{"compound": "CoNi3Ti3Zn", "space_group": "Cm, monoclinic", "method": "PBEsol", "density of states N(E) averaged over approximately EF ± 0.4 eV [states/eV per atom]": 0.938, "enthalpy of mixing ΔH_mix from the R-3m end members Ti3Co4Zn and Ti3Ni4Zn [meV/atom]": -1.896}